[r²SCAN+rVV10] B3 F12 K2 Na1 [P2₁3]: density = 2.18 g cm⁻³, energy above the lowest-energy combination of other phases = 47 meV per atom, energy of cohesion = 5.02 eV per atom
[HSE06] Cl2 H1 K1 [I4/mcm]: computed smallest direct gap = 7.01 eV
[r²SCAN+U] chromium antimonate (CrSbO₄) [Cmmm]: largest atom-resolved magnetic moment = 2.44 Bohr magnetons, net magnetization = 0.00 T, energy advantage of parallel spin alignment over the best alternative arrangement = -2 meV per magnetic atom
[PBE] Zr2AlC MAX phase [P63/mmc], compare: mixture: equilibrium volume V0 (GGA-PBE) = 17.43 A^3/atom, ΔEf (PBE) = -0.675 eV per atom